Ca3MnCo2Ru3P6 (F222) by SOGGA11 (remark: doubtful: it includes the strain energy of another functional's geometry) → energy of mixing from CaMnRuP2 and CaCoRuP2 in the I-4m2 structure -16.47 meV/atom